Simulation summary

Formula	Symmetry	Functional	Formation enthalpy [eV/atom]
Ni-Fe compound NiFe3	R-3m, rhombohedral	DFT-PBEsol	0.0